## α-GeTe [R3m], +1.5% biaxial strain in the (0001) plane, other dimensions held
revPBE results
remark: without LO-TO splitting
highest phonon wavenumber at q = 0 (without LO–TO splitting): 126 cm^-1
lab value: unstrained GeTe (rhombohedral, R3m): highest zone-centre phonon 122 cm⁻¹ (A1 mode, Raman)